According to rev-vdW-DF2, trigonal VHfTaC$_{3}$ (No. 164) has a density of states within about 0.4 eV of the Fermi energy of 0.339 states/eV per atom. According to GGA-PBE, cubic NaLiMn$_{4}$S$_{8}$ (No. 216) (pressurized to 15 GPa) has a density of states within about 0.4 eV of the Fermi energy of 0.399 states/eV per atom, a spin polarization P close to the Fermi level of -89.04 % and a largest local magnetic moment (spin contribution) of 2.337 μ_B. At the GGA-PBEsol level, C14 ZrMn$_{2}$ (uniaxially strained by +1.5% along [11$\bar{2}$0], zero transverse strain) shows a density of states within about 0.4 eV of the Fermi energy of 1.295 states/eV per atom, a spin polarization P close to the Fermi level of 14.05 %, a largest local magnetic moment (spin contribution) of 0.908 μ_B, a strain energy per atom of 2.183 meV/atom and a uniaxial normal stress (compression negative) of 3.558 GPa. At the r2SCAN meta-GGA level, Al4ZrC4 (P-3m1) (+1% uniaxial strain along [1-100]) shows a density of states within about 0.4 eV of the Fermi energy of 0.104 states/eV per atom, a strain energy per atom of 1.132 meV/atom and a uniaxial normal stress (compression negative) of 3.149 GPa. At the GGA-PBE level, orthorhombic Co$_{3}$NiSi$_{8}$ (No. 65) ([100] axis strained uniaxially by +1%) shows a density of states within about 0.4 eV of the Fermi energy of 0.282 states/eV per atom, a strain energy per atom of 0.685 meV/atom and a uniaxial normal stress (compression negative) of 1.915 GPa. At the WC level, orthorhombic W$_{3}$C (No. 62) shows a density of states within about 0.4 eV of the Fermi energy of 0.444 states/eV per atom. According to r2SCAN meta-GGA, orthorhombic V$_{12}$AlSn$_{3}$ (No. 47) (remark: doubtful) has a density of states within about 0.4 eV of the Fermi energy of 1.151 states/eV per atom. According to MS2, orthorhombic Mg$_{14}$SnSb (No. 38) has a density of states within about 0.4 eV of the Fermi energy of 0.404 states/eV per atom. According to r2SCAN meta-GGA, trigonal MoReS$_{2}$Se$_{2}$ (No. 156) has a density of states within about 0.4 eV of the Fermi energy of 0.411 states/eV per atom. At the GGA-PBEsol level, spinel FeCr$_{2}$O$_{4}$ ([110] axis strained uniaxially by -1%) (remark: doubtful) shows a density of states within about 0.4 eV of the Fermi energy of 0.452 states/eV per atom and a spin polarization P close to the Fermi level of 85.01 %. According to GGA-PBEsol, orthorhombic TaNbMo$_{2}$Al$_{12}$ (No. 47) has a density of states within about 0.4 eV of the Fermi energy of 0.407 states/eV per atom. At the GGA-PBEsol level, hexagonal Ti$_{3}$C$_{2}$Cr (No. 194) shows a density of states within about 0.4 eV of the Fermi energy of 0.567 states/eV per atom, a spin polarization P close to the Fermi level of 4.48 % and a largest local magnetic moment (spin contribution) of 2.165 μ_B. At the r2SCAN meta-GGA level, monoclinic In$_{4}$NPAs$_{2}$ (No. 8) (ordered Cm structure with 46% unlike-atom pairs) shows a density of states within about 0.4 eV of the Fermi energy of 0.068 states/eV per atom. According to GGA-PBE, trigonal YHfZr$_{2}$ (No. 156) has a density of states within about 0.4 eV of the Fermi energy of 1.136 states/eV per atom. At the GGA-PBE level, hexagonal TiCo$_{6}$Si$_{2}$Ge$_{4}$ (No. 187) shows a density of states within about 0.4 eV of the Fermi energy of 0.698 states/eV per atom. According to r2SCAN meta-GGA, trigonal Ti$_{3}$V$_{2}$S$_{2}$Se$_{8}$ (No. 156) (same cell size and shape as Zr$_{3}$V$_{2}$S$_{2}$Se$_{8}$) has a density of states within about 0.4 eV of the Fermi energy of 0.426 states/eV per atom, a spin polarization P close to the Fermi level of 51.16 % and a largest local magnetic moment (spin contribution) of 1.438 μ_B. According to r2SCAN meta-GGA, Nb2CN (Fd-3m) has a density of states within about 0.4 eV of the Fermi energy of 0.341 states/eV per atom. According to WC, monoclinic Pd$_{2}$Ni$_{3}$ (No. 12) (moments aligned ferromagnetically) has a density of states within about 0.4 eV of the Fermi energy of 1.449 states/eV per atom, a spin polarization P close to the Fermi level of -66.74 % and a largest local magnetic moment (spin contribution) of 0.781 μ_B. At the GGA-PBEsol level, monoclinic PdNiGeSi (No. 6) (pressurized to 3 GPa) shows a density of states within about 0.4 eV of the Fermi energy of 0.274 states/eV per atom. At the r2SCAN meta-GGA level, monoclinic RuPtAg$_{2}$Al$_{8}$ (No. 5) shows a density of states within about 0.4 eV of the Fermi energy of 0.422 states/eV per atom. According to DFT-LDA, monoclinic CdMnPI (No. 8) ((001)-plane biaxial strain: +1%) has a density of states within about 0.4 eV of the Fermi energy of 0.399 states/eV per atom, a largest local magnetic moment (spin contribution) of 3.589 μ_B, a strain energy per atom of 0.416 meV/atom and an average in-plane stress (tensile positive) of 0.234 GPa. According to PBE+D3(BJ), orthorhombic InCu$_{3}$O$_{2}$ (No. 51) (pressurized to 16 GPa) has a density of states within about 0.4 eV of the Fermi energy of 0.187 states/eV per atom. At the DFT-LDA level, cubic CoFe$_{2}$O$_{4}$ (No. 227) (pressurized to 20 GPa) shows a density of states within about 0.4 eV of the Fermi energy of 0.875 states/eV per atom, a spin polarization P close to the Fermi level of -77.33 % and a largest local magnetic moment (spin contribution) of 2.027 μ_B. According to r2SCAN meta-GGA, hexagonal NbW$_{2}$MoSe$_{8}$ (No. 187) ((0001)-plane biaxial strain: -4.5%) has a density of states within about 0.4 eV of the Fermi energy of 0.245 states/eV per atom.